Computed values

The band of the antisymmetric deformation of CH3 bonded to Si (2 modes per cell) at the reacting site after the step SiH3CH3(g) → SiH2CH3* + H* (at the two atoms of one dimer (bare Si and bare Si)) on (2×1) reconstruction of clean Si(001) (in-plane cell area of 2.4 nm²) was studied in PBEsol (remark: not checked against measurements; the product may have lower forms; rough, from few k-points), where its infrared intensity (per cell, summed over both in-plane directions) equals 21 km/mol.
the reaction C2H5* → CH3CH* + H* on Al-terminated θ-CuAl2(001) was studied in rev-vdW-DF2, where its C-H distance in the transition state (breaking bond) equals 1.75 Å, its magnitude of the transition state's imaginary frequency (rigid slab) equals 1022 cm-1, its net Bader charge on the adsorbate in the transition state equals -1.41 e and its zero-point correction to the forward barrier equals -0.18 eV.
Within r2SCAN-D4//ωB97X-D3(BJ), the gas-phase dissociative electron attachment e⁻ + HfCl4 → HfCl3⁻ + Cl (remark: not checked against measurements) is found to have a thermochemical threshold energy at 0 K of 4.14 eV.
Within transition-state theory on rev-vdW-DF2//r2SCAN+rVV10, the reaction O-H* + SiH3Me → O-SiH2Me* + H2 (SiH3Me = methylsilane) on amorphous Al2O3 with 7.2 OH per 100 Å² of surface (1.11 nm² periodic slab, gas held at 10 Pa) (remark: this method missed its lab check on sticking probabilities; a higher saddle may lie on the way; includes a surface proton's move; one patch of a glass that a learned potential made; other bonds change too; the slab has a lower form) is found to have a log10 of the net rate per site in s⁻¹, ignoring competing reactions (150 °C) of -4.7, a log10 of the net rate per site in s⁻¹, ignoring competing reactions (250 °C) of -4.0, a log10 of the net rate per site in s⁻¹, ignoring competing reactions (350 °C) of -3.5 and a log10 of the net rate per site in s⁻¹, ignoring competing reactions (450 °C) of -3.1.